First-principles data

According to HSE06 on r2SCAN geometries, the P PKA in cubic InP (indium phosphide) (F$\bar{4}$3m, cubic) (PKA bonded to 4 In, 144-atom supercell, T = 0 K, recoil about 3° off [100] and 52° from the direction to a bonded neighbor, impact parameter 1.9 Å with the In atom 4.5 Å ahead, single trajectory at a PKA energy of 10.9 eV) (remark: not checked against measurements) has a trajectory maximum of E$_{pot}$ − E$_{pot}$(perfect crystal) of 9.28 eV.
According to r2SCAN ΔSCF on r2SCAN+rVV10 geometries, a C atom (bonded to H, C and N; one of 2 alike) of intact adsorbed 1,3-dimethylimidazol-2-ylidene on hydroxylated monoclinic ZrO$_2$ ($\bar{1}$11) facet with 4.5 μ-OH groups per nm² (surface coverage 0.75 nm⁻²) (remark: not checked against measurements; a bond of the surface opens) has a core-level C 1s binding-energy shift (relative to C bonded to H, C and N in gaseous IMe) of -0.01 eV, an initial-state part of the C 1s shift (relative to C bonded to H, C and N in gaseous IMe) of 0.99 eV and a final-state (screening) part of the C 1s shift (relative to C bonded to H, C and N in gaseous IMe) of -1.00 eV.
At the r2SCAN+rVV10 level, the band of the Ga-O stretch of O bonded to Ga and Si (mixed with the symmetric Si-C stretch of CH3 bonded to Si; Si-O stretch of O bonded to Ga and Si; one mode per cell) at the reacting site before the step O-H* + O-SiMe2(NMe2)* → (O)2SiMe2* + HNMe2 (earlier: SiMe2(NMe2)2 binds at O-H and loses NMe2 as HNMe2) on amorphous InGaZnO$_4$ surface carrying 6.9 × 10¹⁴ OH/cm² (1.2 nm² per periodic cell) (remark: such values missed their lab check in r2SCAN+rVV10; one small patch, and a learned potential made the glass) shows a harmonic vibrational frequency of 521 cm⁻¹ and a harmonic frequency with H replaced by D of 491 cm⁻¹.
At the HSE06 on r2SCAN geometries level, an O atom (neighbours Ga at 1.94 Å (which has 3 O), Zn at 1.99 Å (4 O), In at 2.12 Å (5 O), In at 2.38 Å (4 O); 2.15 Å from the defect) at an O vacancy holding one H (charge -1; as H on metal; the missing O was bonded to 2 In and 1 Ga; nearest metals In at 1.6 Å, Ga at 2.4 Å, In at 2.4 Å, Ga at 2.8 Å and Zn at 3.1 Å) in non-crystalline In–Ga–Zn oxide with [In]:[Ga]:[Zn] = 2:3:1 (remark: such values missed their lab check; a learned potential made the glass; metals trap two of the electrons, and in HSE06 such forms are almost never as stable as charge +1) shows a ¹⁷O quadrupole coupling C_Q (eQV_zz/h) of -2.69 MHz and a quadrupolar asymmetry parameter η$_Q$ of 0.27.
According to ωB97M-V/SMD//B3LYP-D4, TS-4 in the hydrolysis of SiO$_2$ in pure water, modelled as Si-O bond cleavage in the Si(OH)$_2$F-OSi(OH)$_3$ cluster (6 further explicit waters, in pure water, associative path; at this point: Si-O breaks) has a Si-O Wiberg bond order (bond to the leaving group) of 0.10, an IAO charge on the central Si atom of 1.98 e and an IAO atomic charge on the departing O atom of -0.90 e.
According to LAK on r2SCAN geometries, the O atom (of those within 4 Å) whose 1s level changes most at an O vacancy holding two H (charge 0) in amorphous In-Zn mixed oxide with a molar In-to-Zn ratio of 2:1 (remark: such values missed their lab check; a learned potential made the glass; some sites aren't minima in HSE06; some sites include a lasting rearrangement of the glass) has an average magnitude of C_Q = e²qQ/h for ¹⁷O across 8 sites of 3.10 MHz, a ¹⁷O C_Q magnitude (min of 8 sites) of 1.67 MHz, an upper end of the range of ¹⁷O C_Q magnitudes across 8 sites of 4.95 MHz and a SD (1σ) of abs(C_Q) for ¹⁷O over 8 sites of 1.22 MHz.
At the r2SCAN+rVV10 level, the reaction O-AlMe2* + AcOH → O-AlMe(OAc)* + CH4 (co-reactant's ligand exchange; following O-H* + AlMe3 → O-AlMe2* + CH4; the grafted Al is bonded to one O and one OH of the surface) on (101) face of α-cristobalite (SiO$_2$) bearing 4.9 single silanols (≡Si–OH) per square nanometre (A$_{cell}$ = 1.63 nm²) (remark: not checked against measurements) shows an overall reaction energy ΔE (isolated reactants → isolated products) of -2.05 eV, a final-state energy with the by-product desorbed, referenced to the isolated reactants (best site found) of -2.11 eV, an energy of the adsorbed products relative to the separated reactants, prior to desorption of -2.22 eV and a desorption energy of the gas-phase product of 0.16 eV.
At the optB88-vdW//rev-vdW-DF2 level, the reaction Pt(MeCp)(CH3)3* → Pt(cyclo[C(CH2)CHCHCHCH])(CH3)3* + H* on Pt(111) (remark: this method puts whole depositions too far uphill; an adsorbate's ring lies on the surface, and has nearly left its metal) shows a ΔE$_r$ (each adsorbed species calculated separately) of -1.22 eV.
At the r2SCAN+rVV10//rev-vdW-DF2 level, CH$_3$OH coadsorbed with acac on Ir(111) (acac preadsorbed at 3.1 nm⁻²) (1.61 nm² cell, acac: acetylacetonate) (remark: the same calculation in rev-vdW-DF2 missed its lab check on clean surfaces; the layer has a lower arrangement that the search missed; the search may have missed a lower arrangement of the layer) shows an energy of adsorption (negative = exothermic) of -0.52 eV.
At the HSE06 hybrid DFT level, an oxygen–oxygen defect pair ($\mathrm{O_{i}}$–$\mathrm{O_{i}}$) in beta-silicon nitride (P6$_3$/m, hexagonal) (spin magnetic moments of 0 and 1 μB in charge states -2 and -3, respectively, metastable in charge state -2) (remark: a lower electronic state was found; one charge is never the lowest (negative U); the pair isn't bound at some charges; other motions may carry the capture; from an extrapolated curve; such barriers missed their lab check, and real ones can be far lower) shows an activation barrier for capture of a hole at charge -3, Marcus model of 0.00 eV.
At the RPBE//rev-vdW-DF2 level, the surface reaction Al(C$_2$H$_5$)$_2$F_ads → Al(C$_2$H$_5$)F_ads + C$_2$H$_5$_ads on Ni$_2$Al$_3$(10$\bar{1}$1), Al termination shows an activation energy from the adsorbed reactant of 0.41 eV and an energy of the activated complex relative to the reactant in the gas phase of -0.62 eV.
At the HSE06 hybrid DFT level, an oxygen–beryllium defect pair ($\mathrm{O_{i}}$–$\mathrm{Be_{Si}}$) in 4H-silicon carbide (P6$_3$mc, hexagonal) (lowest-energy configuration for each charge state) (remark: not checked against measurements) shows a lowest eigenvalue of the elastic dipole tensor in charge state -2, with the Fermi level at the VBM (positive for lattice expansion) of 0.6 eV, an intermediate principal value of the elastic dipole tensor (positive = expansive) for charge state -2, Fermi level at the VBM of 5.4 eV and a largest eigenvalue of the defect force-dipole tensor at charge -2, with the Fermi level at the valence band edge (positive when the defect expands the lattice) of 27.2 eV.